We ran PBEsol on neutral O_i in ReO3-type WO3 (32-atom supercell) and found that its theoretical largest eigenvalue gap in the neighborhood of the Fermi level is 0.468 eV and its theoretical energy separation between the highest filled and lowest empty states is 0.000 eV. Experimentally, WO3 (P21/c) has a band gap of 2.6 eV (n-type). We ran PBE on neutral v_Nb in ordered LiTa0.5Nb0.5O3 in R3 (40-atom supercell) and found that its theoretical largest eigenvalue gap in the neighborhood of the Fermi level is 2.014 eV and its theoretical energy separation between the highest filled and lowest empty states is 0.000 eV. We ran PBE on Si2GeN4 in P1 and found that its theoretical largest eigenvalue gap in the neighborhood of the Fermi level is 3.556 eV and its theoretical energy separation between the highest filled and lowest empty states is 3.556 eV. When Ge_P (site 2 of 4) in B2Al3P4As in R3m (1/16 substitution) is calculated with HSE06, the theoretical largest eigenvalue gap in the neighborhood of the Fermi level is 0.837 eV and the theoretical energy separation between the highest filled and lowest empty states is 0.000 eV.